{"compound": "Ti₂CGe MAX phase", "space_group": "P6₃/mmc", "system": "substitutional Sc on the Ti site (ScTi), 1/16 substitution", "method": "vdW-DF-C09", "density of states within about 0.4 eV of the Fermi level [states/eV per atom]": 0.413}
{"compound": "Ga2NAs", "space_group": "R3m", "method": "PET-MAD-S 1.6 (machine-learned potential)", "energy of formation [eV/atom]": 0.05}
{"compound": "orthorhombic ordered HfNi₄As₀.₅P₁.₅", "space_group": "Amm2", "method": "DFT-r2SCAN", "energy of formation [eV/atom]": -0.74}
{"compound": "CuAu-ordered Ga2AsSb", "space_group": "P-4m2", "system": "neutral Sb-on-As antisite, 32-atom cell, from the pure elements", "method": "DFT-PBE", "remark": "doubtful: it includes the strain energy of another functional's geometry", "defect formation energy [eV]": 0.50}
{"compound": "(100)-oriented orthorhombic NiCoB₂ surface", "space_group": "Pmn2₁", "system": "4.5-Å-thick slab", "method": "DFT-PBEsol", "surface energy [J/m2]": 3.16}
{"compound": "hexagonal ordered Rb₃P₀.₅As₀.₅", "space_group": "P-6m2", "method": "DFT-PBE", "remark": "doubtful", "density of states within about 0.2 eV of the Fermi level [states/eV per atom]": 0.088}
{"compound": "(001)-oriented cubic RuO₂ surface", "space_group": "Pa-3", "system": "4.8-Å-thick slab", "method": "RPBE", "work function [eV]": 4.86, "measured": "RuO2 (P42/mnm): work function = 5.1 eV"}
{"compound": "rhombohedral ordered In₀.₅Ga₀.₅S", "space_group": "R3m", "system": "two-dimensional crystal, 1 layer thick", "method": "PBE+D3(BJ)", "mean distance to the nearest neighbour [Å]": 2.443, "height between the outermost atoms [Å]": 4.948, "lattice constant a [Å]": 3.720}
{"compound": "hexagonal NiRu₃", "space_group": "P-6m2", "system": "neutral Ru-on-Ni antisite (RuNi), +1% biaxial (0001) strain, 36-atom supercell, Ru-rich conditions", "method": "DFT-PBE", "defect formation energy [eV]": 0.11}
{"compound": "tetragonal NbFeBa₂O₆", "space_group": "P4/mmm", "method": "DFT-PBEsol", "remark": "not the ground state", "lattice constant a [Å]": 3.986, "lattice constant c [Å]": 8.204}
{"compound": "brookite TiO2", "space_group": "Pbca", "system": "(010) surface, 9.3 Å film", "method": "DFT-PBE", "calculated band gap [eV]": 2.61, "measured": "bulk TiO2 (brookite, Pbca): band gap = 3.0 eV"}
{"compound": "trigonal In₂NP", "space_group": "P3m1", "system": "substitutional O on the N site (ON), 1/9 substitution", "method": "DFT-PBE", "lattice constant a [Å]": 3.913, "lattice constant c [Å]": 6.393, "mean distance from the doped site to its 4 nearest neighbours [Å]": 2.405, "change in volume per atom [%]": 0.991}
{"compound": "orthorhombic Cs₂TeBr₃Cl₃", "space_group": "Fmm2", "method": "HSE06@PBE", "calculated band gap [eV]": 2.84}
{"compound": "rhombohedral ZnCd₅Se₆", "space_group": "R3", "system": "neutral Se-site vacancy (VSe) (site 1 of 4), 24-site supercell, all Δμ = 0 relative to the elemental phases", "method": "AM05", "remark": "doubtful: it includes the strain energy of another functional's geometry", "defect formation energy [eV]": 3.04}
{"compound": "MgHf2O5", "space_group": "Cmcm", "system": "(010) surface, 10.3 Å film", "method": "DFT-PBE", "surface energy [J/m2]": 1.65}
{"compound": "cubic ordered Al₀.₂₅In₀.₇₅N", "space_group": "P-43m", "method": "DFT-PBE", "volume [Å³/atom]": 14.5}
{"compound": "monoclinic TaHf₃SSe₇", "space_group": "Cm", "method": "PBE+D3(BJ)", "mean spacing of the layers [Å]": 6.052}
{"compound": "(100)-oriented orthorhombic Mg₃NP surface", "space_group": "Pnma", "system": "8.9-Å-thick slab", "method": "DFT (LDA)", "remark": "doubtful: it includes the strain energy of another functional's geometry", "surface energy [J/m2]": 1.36}
{"compound": "Ti6SeS5", "space_group": "P-6m2", "method": "DFT-PBEsol", "density of states within about 0.4 eV of the Fermi level [states/eV per atom]": 0.568}
{"compound": "(110)-oriented zinc-blende InN surface", "system": "8.8-Å-thick slab", "method": "optB88-vdW", "ionization energy [eV]": 5.33}
{"compound": "zinc-blende CdS", "method": "RPBE", "shear modulus (Hill average) [GPa]": 17.85, "Young's modulus (Hill average) [GPa]": 47.68, "elastic constant C11 [GPa]": 62.23, "elastic constant C12 [GPa]": 41.29, "elastic constant C44 [GPa]": 25.52, "Poisson's ratio (Hill average)": 0.335, "measured": "CdS (P63mc): shear modulus = 15 GPa, Young's modulus = 45 GPa, Poisson's ratio = 0.38"}
{"compound": "HfGe2SiO8", "space_group": "P2", "system": "neutral Ge vacancy (site 1 of 2), 24-atom cell", "method": "DFT-PBE", "mean outward shift of the defect site's first shell of neighbours [Å]": 0.211, "largest shift of a host atom [Å]": 0.361}
{"compound": "tetragonal Sn₅Li₂", "space_group": "P4/mbm", "system": "substitutional Au on the Li site (AuLi), 1/8 substitution", "method": "PET-MAD-S 1.6 (machine-learned potential)", "substitution energy [eV]": 1.16}
{"compound": "monoclinic ReMoTa₂S₈", "space_group": "Cm", "method": "vdW-DF", "remark": "doubtful", "density of states within about 0.4 eV of the Fermi level [states/eV per atom]": 0.245}